compound; symmetry; system; method; result
cubic ordered Mg0.5Zn0.5La; Fm-3m; -; MS-B86bl; DOS within ~0.4 eV of E_F 0.931 states/eV per atom
CsCl-type RhIn; Pm-3m; -; HSE06 hybrid DFT; DOS within ~0.4 eV of E_F 0.396 states/eV per atom
cubic LiZrCu4; F-43m; -; MS0; DOS within ~0.4 eV of E_F 0.509 states/eV per atom
cubic V6RhCu; Pm-3; platinum atom occupying a rhodium lattice site, site fraction 1/4; GGA-PBEsol; DOS within ~0.4 eV of E_F 1.102 states/eV per atom
trigonal ZrTaSe2Te2; P-3m1; niobium atom occupying a tantalum lattice site, with 25% niobium; v2-sregTM; DOS within ~0.4 eV of E_F 0.399 states/eV per atom
WIr2Pd; P-6m2; under +0.75% of biaxial strain in the (0001) plane; GGA-PBEsol; DOS within ~0.4 eV of E_F 0.755 states/eV per atom
tetragonal ZrV2Ge2; P4/mbm; -; r2SCAN+rVV10; DOS within ~0.4 eV of E_F 0.579 states/eV per atom
cubic Fe; Fm-3m; -; WC; DOS within ~0.4 eV of E_F 1.625 states/eV per atom
monoclinic HfZr2NbN4; P2/m; -; HSE06 hybrid DFT; DOS within ~0.4 eV of E_F 0.306 states/eV per atom
hexagonal LaPdGa; P-6m2; neutral native palladium interstitial, calculated in a cell of 36 atoms; r2SCAN meta-GGA; DOS within ~0.4 eV of E_F 0.697 states/eV per atom
PtIn2; Fm-3m; -; r2SCAN-L; DOS within ~0.4 eV of E_F 0.415 states/eV per atom
hexagonal LaZnIn; P63mc; germanium atom occupying an indium lattice site, site fraction 1/8; GGA-PBEsol; DOS within ~0.4 eV of E_F 0.443 states/eV per atom
monoclinic Cs2CuAgCrTe4; Cm; -; r2SCAN+rVV10; "DOS within ~0.4 eV of E_F 0.375 states/eV per atom; electron spin polarization in an energy window around E_F 13.02 %; maximum atom-resolved spin moment 3.334 Bohr magnetons; ΔE_mix vs. C2/m Cs2Cu2CrTe4 and C2/m Cs2Ag2CrTe4 12.64 meV/atom"
tetragonal VCuGa2; P4/mmm; silver atom occupying a copper lattice site, site fraction 1/8; GGA-PBEsol; DOS within ~0.4 eV of E_F 0.458 states/eV per atom
Rh2CoSb; I4/mmm; Ni substituting for Co, 1 in 8; r2SCAN+rVV10; "DOS within ~0.4 eV of E_F 0.378 states/eV per atom; electron spin polarization in an energy window around E_F -12.32 %; total spin moment m_s of the cell 17.36 Bohr magnetons; maximum atom-resolved spin moment 1.999 Bohr magnetons"
triclinic TaMoS4; P1; neutral tantalum monovacancy, calculated in a cell of 36 atoms; r2SCAN meta-GGA; DOS within ~0.4 eV of E_F 0.473 states/eV per atom